{"compound": "C2H4 adsorbed on bare Si0.5Ge0.5(100), with buckled dimers (p(2×2))", "system": "coverage 0.82 per nm², intact", "method": "r2SCAN+rVV10", "remark": "one random arrangement of the alloy", "Bader net charge on the adsorbed molecule or its fragments [e]": -0.88, "adsorption-induced vacuum level shift [eV]": -0.33}
{"compound": "gaseous SnMe3(NSi2H6)", "system": "name: (disilylamido)trimethyltin", "method": "G0W0@ωB97X-D3(BJ)//ωB97X-D3(BJ)", "remark": "not checked against measurements", "ionisation energy of occupied level 2, counted from the highest, degenerate levels grouped [eV]": 10.5, "ionisation energy of occupied level 3, counted from the highest, degenerate levels grouped [eV]": 10.7, "ionisation energy of occupied level 4, counted from the highest, degenerate levels grouped [eV]": 11.1, "ionisation energy of occupied level 5, counted from the highest, degenerate levels grouped [eV]": 11.9, "ionisation energy of occupied level 6, counted from the highest, degenerate levels grouped [eV]": 12.2, "ionisation energy of occupied level 7, counted from the highest, degenerate levels grouped [eV]": 12.9}
{"compound": "zircon-type HfSiO₄", "system": "B at the Si position neighboring B at the Si position, charge -1, spin 1/2, about C1 symmetry, nucleus: O with 1 B at 1.45 Å and 2 Hf at 2.13 to 2.23 Å, 2.51 Å from the atom with the most spin", "method": "r2SCAN on HSE06 geometries", "remark": "this charge is never the stable one", "oxygen-17 quadrupole coupling constant (QCC) [MHz]": -3.52, "Voronoi spin population of the atom [electrons]": 0.060}
{"compound": "amorphous In-Zn oxide (In:Zn = 5:1)", "system": "O atom (neighbours In at 2.18 Å (which has 6 O), In at 2.19 Å (5 O), In at 2.21 Å (5 O), In at 2.36 Å (5 O); 3.35 Å from the defect) at an O vacancy holding one H (charge +1; as H on metal; the missing O was bonded to 1 In and 2 Zn; nearest metals Zn at 1.8 Å, Zn at 1.9 Å, In at 2.0 Å, In at 3.2 Å and In at 3.7 Å)", "method": "HSE06 ΔSCF on r2SCAN geometries", "remark": "not checked against measurements; a learned potential made the glass; without the cell's charged background, about 0.2 eV higher per unit of positive charge", "ΔBE(O 1s) relative to the O mean in the defect-free film [eV]": 0.33}
{"compound": "the aqueous cleavage of the Si-Si bond of SiH(SiH3)2-SiH3 (a cluster model of silicon) by HF2⁻", "system": "no further explicit waters, etchant at 1 mol/L, direct path with no adduct", "method": "DLPNO-CCSD(T)/CBS//B3LYP-D4 plus ωB97M-V/SMD solvation", "remark": "this method missed its lab check; with so few waters the separated reactants lie too high, so the etchant seems too reactive", "complexation free energy at 25 °C (reactant complex minus separated reactants) [kJ mol⁻¹]": 28.5, "free energy of activation for step 1 (Si-Si bond rupture with Si-F bond formation) relative to the separate reactants at 25 °C [kJ mol⁻¹]": 92.0, "ΔG(INT) relative to isolated reactants (bond cleaved, new group on central atom, T = 25 °C) [kJ mol⁻¹]": 91.5, "G(TS2) − G(separated reactants) for H transfer at 25 °C [kJ mol⁻¹]": 92.3, "ΔG of the product complex vs. separated reactants (25 °C) [kJ mol⁻¹]": -53.6}
{"compound": "reconstructed a-Al₂O₃ surface with F", "system": "one impact of a neutral 5 eV H atom, polar angle 0°, aim 0.1 Å from highest Al, trajectory clearing F at 1.3 Å above the top by 0.84 Å and Al at the top by 0.10 Å, T_slab = 0 K, depth origin at the host's highest atom, positive downward", "method": "r2SCAN molecular dynamics", "remark": "one trajectory, not a mean; a learned potential made the glass", "projectile depth after 0.3 fs [Å]": -4.03, "projectile depth after 2.3 fs [Å]": -3.40, "projectile depth after 4.4 fs [Å]": -2.78, "projectile depth after 6.5 fs [Å]": -2.17, "projectile depth after 9.1 fs [Å]": -1.52, "projectile depth after 11.4 fs [Å]": -1.19}
{"compound": "amorphous oxide with a metal composition of In:Ga:Zn = 3:2:1", "system": "O atom (bonded to 2 In and 1 Ga; 3.22 Å from the defect) at an O vacancy holding two H (charge +2; as one H on metal and a hydroxyl; the missing O was bonded to 2 In, 1 Ga and 1 Zn; nearest metals Zn at 1.8 Å, Ga at 1.9 Å, In at 2.8 Å, In at 2.8 Å and In at 3.2 Å)", "method": "r2SCAN", "remark": "not checked against measurements; a learned potential made the glass; without the cell's charged background, about 0.2 eV higher per unit of positive charge; with the core hole its sign may differ", "initial-state ΔBE(O 1s) vs. the O mean in the defect-free film [eV]": -0.09, "initial-state chemical shift of the O 1s XPS binding energy from the same atom's defect-free value [eV]": 0.29}
{"compound": "wurtzite GaN", "space_group": "P6₃mc", "system": "S at the N position neighboring Fe at the Ga position, charge +1, spin 5/2, about C3v symmetry, nucleus: Ga with 4 N at 1.94 to 1.96 Å, 3.23 Å from the atom with the most spin, mean of 6 alike", "method": "PBEsol on HSE06 geometries", "remark": "the isotropic part lacks core polarization", "⁶⁹Ga isotropic hyperfine coupling [MHz]": 11.7, "dipolar hyperfine coupling T(⁶⁹Ga) (A∥ = A_iso + 2T) [MHz]": 1.37}
{"compound": "amorphous Si₃N₄ with NH₂ and NH (rearranged configuration)", "system": "one impact of a neutral 25 eV H atom, incidence: normal, impact parameters: 1.12 Å (N, 4.2 Å deep) and 0.41 Å (Si, 5.2 Å deep), slab temperature: 0 K, depth origin: topmost host atom, positive downward", "method": "r2SCAN molecular dynamics", "remark": "one trajectory, not a mean; a learned potential made the glass", "instantaneous separation r between the projectile and its nearest neighbour at 5.6 fs [Å]": 1.73, "instantaneous separation r between the projectile and its nearest neighbour at 6.5 fs [Å]": 1.32, "instantaneous separation r between the projectile and its nearest neighbour at 8.5 fs [Å]": 0.78, "instantaneous separation r between the projectile and its nearest neighbour at 13.1 fs [Å]": 0.86, "instantaneous separation r between the projectile and its nearest neighbour at 20 fs [Å]": 1.53, "instantaneous separation r between the projectile and its nearest neighbour at 26.2 fs [Å]": 1.14}
{"compound": "boundary diffusion of Ti in hcp Ru along the (11-24)[1-100] symmetric tilt boundary", "method": "RPBE", "remark": "the same calculation in r2SCAN missed its lab check", "E(substitutional Ti) − E(most stable Ti state there) [eV]": 0.00, "E(Ti_Ru + V_Ru pair) − E(most stable Ti state there) [eV]": 0.64, "interstitial or interstitialcy Ti defect energy, with the most stable Ti state there as zero [eV]": 1.03}
{"compound": "amorphous In-Zn oxide (In:Zn = 1:1)", "system": "Zn atom (bonded to 4 O; 2.85 Å from the defect) at an O vacancy (charge +2; the missing O was bonded to 2 In and 2 Zn; nearest metals Zn at 2.4 Å, In at 2.5 Å, Zn at 2.7 Å, In at 2.8 Å and Zn at 2.9 Å)", "method": "r2SCAN", "remark": "not checked against measurements; a learned potential made the glass; without the cell's charged background, about 0.2 eV higher per unit of positive charge; with the core hole its sign may differ", "initial-state ΔBE(Zn 1s) vs. the Zn mean in the defect-free film [eV]": 0.01, "initial-state chemical shift of the Zn 1s XPS binding energy from the same atom's defect-free value [eV]": 0.05}
{"compound": "zircon (ZrSiO₄)", "system": "O vacancy neighboring Al at the Si position, charge 0, spin 1/2, about Cs symmetry, nucleus: Zr with 7 O at 2.07 to 2.25 Å, 3.69 Å from the atom with the most spin", "method": "HSE06", "Nf↑ − Nf↓ in the atom's PAW sphere [electrons]": 0.001}
{"compound": "V₂N", "space_group": "P-31m", "system": "Cᵢ diffusion, on the way C takes a site of N and pushes that atom out, at the highest saddle for diffusion along [001], C next to 6 V, host N displaced off the lattice sites", "method": "r2SCAN", "remark": "rough, from a coarse k-mesh", "relaxation volume ΔV_rel [Å3]": 6.7}
{"compound": "amorphous Ga-Zn oxide (Ga:Zn = 1:5)", "system": "O atom (bonded to 4 Zn; 3.19 Å from the defect) at interstitial H (charge +1; as a hydroxyl; nearest metals Zn at 2.4 Å, Ga at 2.5 Å, Zn at 2.6 Å, Zn at 2.6 Å and Zn at 2.8 Å)", "method": "r2SCAN", "remark": "such values missed their lab check; a learned potential made the glass; includes a lasting rearrangement of the glass", "¹⁷O quadrupole coupling C_Q (eQV_zz/h) [MHz]": 2.70, "EFG asymmetry parameter η": 0.77}
{"compound": "amorphous oxide with a metal composition of In:Ga:Zn = 2:3:1", "system": "O vacancy holding one H (charge 0; as H on metal; the missing O was bonded to 1 In, 1 Ga and 1 Zn; nearest metals Ga at 1.9 Å, Zn at 2.0 Å, In at 2.1 Å, In at 3.2 Å and In at 3.2 Å)", "method": "HSE06", "remark": "not checked against measurements; a learned potential made the glass; it may ionize in a larger cell", "energy relative to the average of the two neighboring charge states (positive if this form is never stable) [eV]": 0.33}
{"compound": "P on Si's site near the interface of SiO2 on Si3N4", "system": "0.9 Å into the amorphous SiO2 from interface 2, at a site bonded to 1 N + 3 O, Fermi level at the VBM of amorphous Si3N4, against black P and Si", "method": "HSE06", "remark": "one site in one model; not checked against measurements", "E^f (q = +1) [eV]": 1.08, "E^f (q = 0) [eV]": 3.70, "E^f (q = -1) [eV]": 5.96}
{"compound": "4H-SiC", "space_group": "P63mc", "system": "Cl on C's site next to P on Si's site, 4H polytype, charge +1, spin 1/2, on the hexagonal site of C and the hexagonal site of Si, about Cs symmetry, nucleus: Cl with 3 Si at 2.20 to 2.46 Å, part of the defect, 2.46 Å from the atom with the most spin", "method": "r2SCAN on HSE06 geometries", "³⁵Cl NQCC [MHz]": 22.0, "Voronoi spin population of the atom [electrons]": 0.021}
{"compound": "bilayer of PtSSe (Se-Pt-S from the bottom) on GaS sliding from AbbA BaC to AbbA CbA stacking", "system": "stacking sequence read from the bottom up, capital letters denote anions, lattice-matched by strain", "method": "LDA", "remark": "not checked against measurements", "lattice const. [Å]": 3.562, "change in the electrostatic potential jump, upper minus lower vacuum [mV]": -87.9, "2D ferroelectric polarization (half the magnitude of the out-of-plane dipole change per area on switching) [pC/m]": 0.389, "sliding barrier relative to AbbA BaC stacking [meV per unit cell]": 16.44, "sliding barrier per area (out of AbbA BaC stacking) [meV/Å²]": 1.496, "energy barrier for interlayer sliding away from AbbA CbA stacking [meV per unit cell]": 12.54}
{"compound": "Ge(110) covered by 1 ML F (one per top Ge atom)", "system": "etch step (*Ge)GeF3 + Cl2(g) → *GeCl + GeClF3(g) (Cl2 breaking the last Ge-Ge back bond; once the site has reacted with 2 F2), 1.36 nm² supercell", "method": "RPBE//r2SCAN+rVV10", "remark": "not checked against measurements", "energy change of reaction, separated reactants to products after desorption [eV]": -3.40}
{"compound": "hydroxylated (0001) surface of α-quartz SiO₂ (geminal silanols, 9.7 OH/nm²)", "system": "ordered monolayer of the silanetriol C11H27NO3Si (O-H* + R-Si(OH)3 → O-Si(OH)2R* + H2O, R = 11-aminoundecyl), coverage 4.87 molecules nm⁻², 1 per surface cell", "method": "rev-vdW-DF2", "remark": "the silanes aren't cross-linked; includes a rearrangement of the surface", "tail gauche bond count [per cell]": 0, "number of adsorbate–surface bonds averaged over the molecules [per molecule]": 1, "Si(molecule)–O(surface) bond length [Å]": 1.63}
{"compound": "AlAs", "space_group": "F-43m", "system": "[11-2] shear on (111) at fixed hydrostatic p = 4 GPa, other σij relaxed, σ and ε taken with respect to the unsheared state at p", "method": "HSE06 on r2SCAN geometries", "remark": "not checked against measurements", "theoretical shear strength estimated at the r2SCAN peak-stress strain [GPa]": 5.60}
{"compound": "a shorted capacitor of wurtzite Al0.67Sc0.33N (0001) between Ti-ended TiN(111) electrodes", "system": "8 cation planes thick, ordered alloy with zigzag chains of the rarer cation, rock-salt TiN strained to fit the film, abrupt single-domain model, polarized from bottom to top, with one added H atom in the layer of cation plane 3 from the bottom, one per 55 Å², neutral cell", "method": "r2SCAN+rVV10", "remark": "not checked against measurements; the electrode is strained by up to 5.6%", "nearest-neighbour Sc distance of the extra H after relaxation [Å]": 2.61, "nearest-neighbour N distance of the extra H after relaxation [Å]": 1.03, "nearest-neighbour Al distance of the extra H after relaxation [Å]": 2.05}
{"compound": "MgCp2 adsorbed on bare TiN(111), ending in Ti", "system": "molecular adsorption, coverage 1.08 nm⁻²", "method": "r2SCAN+rVV10", "remark": "this method missed its lab check; partly dissociated, with a bond stretched by over 18%; may include a change of the slab's magnetic state; the slab's magnetism is unchecked; the slab's magnetism is probably much exaggerated; at best metastable, as a reacted form is lower in r2SCAN+rVV10", "adsorption energy E_ads (negative = exothermic) [eV]": -3.82}
{"compound": "AlSb", "space_group": "F-43m", "system": "I at the Sb position, dopant-favourable growth limit, (Δμ_I, Δμ_Sb) = (-1.06, -0.48) eV with respect to the elements", "method": "r2SCAN+rVV10 with HSE06 band edges", "remark": "not checked against measurements", "defect formation energy E^f for a mid-gap Fermi level [eV]": 2.26}
{"compound": "the reaction SiH3CH3* → CH3* + SiH3* on Ni/Si-terminated NiSi(111) precovered with 6.9 Cl per nm²", "system": "1.16 nm² cell", "method": "harmonic transition-state theory on optB88-vdW//rev-vdW-DF2", "remark": "the same calculation in rev-vdW-DF2 missed its lab check on clean surfaces' barriers; the barrier may be too high, as the path starts above the reactants' lowest state; the saddle has no imaginary mode on a rigid slab; the layer rearranges into a higher form than its reference, and a lower one may exist", "200 °C forward rate constant, log10(k/s⁻¹)": -11.1, "300 °C forward rate constant, log10(k/s⁻¹)": -7.2, "400 °C forward rate constant, log10(k/s⁻¹)": -4.5, "log10 of the probability of reaction per impinging gas molecule at 300 °C, provided the layer does not block it": -20.1}
{"compound": "BCl₂CH₃ + HCl → BCl₃ + CH₄ (gas-phase protonolysis)", "method": "ωB97M-V//ωB97X-D3(BJ)", "remark": "this method missed its lab check on activation energies", "activation enthalpy at 298 K relative to the separated reactants on the singlet surface [kJ mol⁻¹]": 129.0}
{"compound": "monoclinic HfO₂", "space_group": "P2₁/c", "system": "Ca at the Hf position neighboring C at the O position, charge +2, on the O site with 3 Hf at 2.04 to 2.14 Å, atom: O with 1 C at 1.30 Å, 1 Ca at 2.35 Å and 2 Hf at 2.40 to 2.72 Å, 1.3 Å from the defect", "method": "PBEsol ΔSCF on r2SCAN geometries", "remark": "such values missed their lab check", "O 1s binding energy shift with respect to the corresponding site in the pristine bulk [eV]": 2.73, "O 1s core-level binding energy shift relative to the average over O sites in the perfect crystal [eV]": 2.49}
{"compound": "underdense amorphous InGaZnO₄ of density 5.53 g/cm³", "system": "O atom (neighbours Ga at 1.78 Å (which has 4 O), Ga at 1.79 Å (4 O); 2.94 Å from the defect) at interstitial H (charge -1; as H on metal; nearest metals Ga at 1.5 Å, Ga at 2.7 Å, Ga at 2.8 Å, Ga at 3.2 Å and Zn at 3.3 Å)", "method": "r2SCAN", "remark": "not checked against measurements; a learned potential made the glass; usually not the lowest form at this charge; includes a lasting rearrangement of the glass; without the cell's charged background, about 0.2 eV higher per unit of positive charge; with the core hole its sign may differ", "initial-state ΔBE(O 1s) vs. the O mean in the defect-free film [eV]": -1.06, "initial-state chemical shift of the O 1s XPS binding energy from the same atom's defect-free value [eV]": -1.41}
{"compound": "amorphous In-Zn-O with In:Zn = 1:2", "system": "O atom (bonded to 4 Zn; 3.96 Å from the defect) at an O vacancy (charge +2; the missing O was bonded to 3 Zn; nearest metals Zn at 2.1 Å, Zn at 2.2 Å, Zn at 2.8 Å, Zn at 2.8 Å and Zn at 3.2 Å)", "method": "LAK on r2SCAN geometries", "remark": "such values missed their lab check; a learned potential made the glass", "¹⁷O quadrupole coupling C_Q (eQV_zz/h) [MHz]": 1.46}
{"compound": "aqueous [Ru(C10H13N2O8)(H2O)]", "system": "octahedral, doublet, ligand bound by 2 amine N and 3 carboxyl O, protonated at carboxyl O; ligand, in any protonation state: ethylenediaminetetraacetate", "method": "ωB97M-V/SMD//B3LYP-D4 with no outer waters", "HOMO eigenvalue [eV]": -9.083, "LUMO level (possibly a diffuse orbital) [eV]": -0.885, "implicit-solvent free energy of solvation [kJ mol⁻¹]": -229.3, "net dipole moment [D]": 17.94}
{"compound": "W(CO)6 adsorbed on bare bixbyite Y2O3(111)", "system": "coverage 0.52 per nm², intact", "method": "r2SCAN+rVV10", "distortion energy of the surface on adsorption [eV]": 1.33, "deformation energy of the adsorbate [eV]": 2.01, "interaction energy of the deformed adsorbate and surface [eV]": -5.47, "nonlocal dispersion contribution to the adsorption energy [eV]": -0.59}
{"compound": "Si", "space_group": "Fd-3m", "system": "interstitial Ga at the 90° Shockley partial, Burgers vector 1/6⟨112⟩, line along ⟨110⟩, glide plane (111), core structure: glide set, with the single-period reconstruction, one defect per 15.4 Å of line", "method": "dielectric-dependent r2SCAN hybrid on r2SCAN geometries", "remark": "the same calculation in r2SCAN missed its lab check; the clean core has a lower form, which was corrected for", "segregation energy from the bulk (charge state +1) to the dislocation core (charge state 0), Fermi level at mid-gap, sign chosen so that positive means attraction [eV]": 1.04}